Computed values

| formula | space group | theory | remark | magnetic moment per atom [μB/atom] |
|---|---|---|---|---|
| GeNdNi | Pnma, #62 | DFT (r2SCAN) | 4f moments left out | 0.00 |
| InLaO6Te | P-31c, #163 | DFT (r2SCAN) | - | 0.00 |
| Ru5Sc6Sn | Immm, #71 | DFT (r2SCAN) | - | 0.00 |
| CuLaSe2 | P3m1, #156 | DFT (r2SCAN) | - | 0.00 |
| Ca2Mg2As3 | C2/m | DFT (r2SCAN) | - | 0.00 |
| CoFeSm | Imma, #74 | DFT (r2SCAN) | 4f moments left out | 1.03 |
| BiInTe | C2/m, #12 | r2SCAN+rVV10 | - | 0.00 |
| Ba3GeO5 | I4/mcm, #140 | DFT (r2SCAN) | - | 0.00 |
| trirutile F6Li2Ti | - | r2SCAN+rVV10 | - | 0.00 |
| ZrCl | Fm-3m | DFT (r2SCAN) | - | 0.00 |
| AgCu2PSe4 | I-42m, #121 | r2SCAN+rVV10 | - | 0.00 |
| Bi6O18Ti3W | P1, #1 | DFT (r2SCAN) | - | 0.00 |
| AlGe3La3 | Imm2, #44 | r2SCAN+rVV10 | the magnetic order is undecided | 0.14 |
| ordered Hf0.75Zr0.25O2 | I-42m, #121 | DFT (r2SCAN) | - | 0.00 |
| Y2NiGaSn5 | Amm2 | DFT-PBEsol | - | 0.00 |
| OSc2Sn | Pnma, #62 | r2SCAN+rVV10 | - | 0.13 |